{"formula": "C7H4IN", "sg": "P21/c", "xc": "r²SCAN + spin-orbit coupling", "valence-band spin-splitting energy [meV]": 0.00, "valence-band spin-splitting constant [eV Å]": 0.00, "conduction-band spin splitting Δc [meV]": 0.00, "coefficient α of the linear-in-k spin splitting in the conduction band [eV Å]": 0.00}
{"formula": "GaNbO4 (gallium orthoniobate)", "sg": "I41md", "xc": "r²SCAN + spin-orbit coupling", "valence-band spin-splitting energy [meV]": 0.00, "conduction-band spin splitting Δc [meV]": 0.00, "coefficient α of the linear-in-k spin splitting in the conduction band [eV Å]": 0.08}
{"formula": "C8H8Cu2Mo4N4O13", "sg": "P-1", "xc": "r²SCAN + spin-orbit coupling", "valence-band spin-splitting energy [meV]": 0.00, "valence-band spin-splitting constant [eV Å]": 0.00, "conduction-band spin splitting Δc [meV]": 0.00, "coefficient α of the linear-in-k spin splitting in the conduction band [eV Å]": 0.00}
{"formula": "BaCaPBr", "sg": "R3m", "xc": "r²SCAN + spin-orbit coupling", "valence-band spin-splitting energy [meV]": 0.00, "conduction-band spin splitting Δc [meV]": 0.00}
{"formula": "Li2PbThBr8", "sg": "P-1", "xc": "r²SCAN + spin-orbit coupling", "valence-band spin-splitting energy [meV]": 0.00, "valence-band spin-splitting constant [eV Å]": 0.00, "conduction-band spin splitting Δc [meV]": 0.00, "coefficient α of the linear-in-k spin splitting in the conduction band [eV Å]": 0.00}
{"formula": "NH4NO3-II", "xc": "r²SCAN + spin-orbit coupling", "valence-band spin-splitting energy [meV]": 0.00, "conduction-band spin splitting Δc [meV]": 0.00}
{"formula": "CsNaCeS3", "sg": "P21/m", "xc": "r²SCAN + spin-orbit coupling", "valence-band spin-splitting energy [meV]": 0.00, "valence-band spin-splitting constant [eV Å]": 0.00, "conduction-band spin splitting Δc [meV]": 0.00, "coefficient α of the linear-in-k spin splitting in the conduction band [eV Å]": 0.00}
{"formula": "C10H6O6", "sg": "C2/c", "xc": "r²SCAN + spin-orbit coupling", "valence-band spin-splitting energy [meV]": 0.00, "valence-band spin-splitting constant [eV Å]": 0.00, "conduction-band spin splitting Δc [meV]": 0.00, "coefficient α of the linear-in-k spin splitting in the conduction band [eV Å]": 0.00}
{"formula": "C7H5FO2 (fluorobenzoic acid)", "sg": "P21/c", "xc": "r²SCAN + spin-orbit coupling", "valence-band spin-splitting energy [meV]": 0.00, "valence-band spin-splitting constant [eV Å]": 0.00, "conduction-band spin splitting Δc [meV]": 0.00, "coefficient α of the linear-in-k spin splitting in the conduction band [eV Å]": 0.00}
{"formula": "C12H26Cl2N2O2", "sg": "P-1", "xc": "r²SCAN + spin-orbit coupling", "valence-band spin-splitting energy [meV]": 0.00, "valence-band spin-splitting constant [eV Å]": 0.00, "conduction-band spin splitting Δc [meV]": 0.00, "coefficient α of the linear-in-k spin splitting in the conduction band [eV Å]": 0.00}
{"formula": "C38H8F20Mo2N2O8", "sg": "P-1", "xc": "r²SCAN + spin-orbit coupling", "valence-band spin-splitting energy [meV]": 0.00, "valence-band spin-splitting constant [eV Å]": 0.00, "conduction-band spin splitting Δc [meV]": 0.00, "coefficient α of the linear-in-k spin splitting in the conduction band [eV Å]": 0.00}
{"formula": "C6H4Br2O", "sg": "P21/c", "xc": "r²SCAN + spin-orbit coupling", "valence-band spin-splitting energy [meV]": 0.00, "valence-band spin-splitting constant [eV Å]": 0.00, "conduction-band spin splitting Δc [meV]": 0.00, "coefficient α of the linear-in-k spin splitting in the conduction band [eV Å]": 0.00}
{"formula": "C13H17NO2S", "sg": "P-1", "xc": "r²SCAN + spin-orbit coupling", "valence-band spin-splitting energy [meV]": 0.00, "valence-band spin-splitting constant [eV Å]": 0.00, "conduction-band spin splitting Δc [meV]": 0.00, "coefficient α of the linear-in-k spin splitting in the conduction band [eV Å]": 0.00}
{"formula": "PdO2 (palladium(IV) oxide)", "sg": "Cmce", "xc": "r²SCAN + spin-orbit coupling", "valence-band spin-splitting energy [meV]": 0.00, "valence-band spin-splitting constant [eV Å]": 0.00, "conduction-band spin splitting Δc [meV]": 0.00, "coefficient α of the linear-in-k spin splitting in the conduction band [eV Å]": 0.00}
{"formula": "Cs2SrMgF6", "sg": "P4/mmm", "xc": "r²SCAN + spin-orbit coupling", "valence-band spin-splitting energy [meV]": 0.00, "valence-band spin-splitting constant [eV Å]": 0.00, "conduction-band spin splitting Δc [meV]": 0.00, "coefficient α of the linear-in-k spin splitting in the conduction band [eV Å]": 0.00}
{"formula": "YInI4", "sg": "C2/m", "xc": "r²SCAN + spin-orbit coupling", "valence-band spin-splitting energy [meV]": 0.00, "valence-band spin-splitting constant [eV Å]": 0.00, "conduction-band spin splitting Δc [meV]": 0.00, "coefficient α of the linear-in-k spin splitting in the conduction band [eV Å]": 0.00}